Calculated properties

| compound | space group | theory | remark | YScPd2–LuScPd2 mixing energy (Fm-3m endmembers as reference) [meV/atom] |
|---|---|---|---|---|
| YLu2Sc3Pd6 | Immm | optB88-vdW | doubtful: it includes the strain energy of another functional's geometry | 0.518 |